DFT results

Q: What does PBEsol give for the band of the rock of CH2 bonded to C and N (mixed with the rock of CH3 bonded to C; the 3rd highest in wavenumber of 3 such; 3 modes per cell) at the reacting site after the step O-H* + Hf(NEt2)4 → O-Hf(NEt2)3* + HNEt2 on (101) surface of α-cristobalite SiO<sub>2</sub> with 4.9 Q³ silanols/nm² (simulation cell of 1.6 nm²) (remark: such values missed their lab check in r2SCAN+rVV10; the product may have lower forms)?
A: The intensity-weighted band centre (harmonic) is 750 cm⁻¹.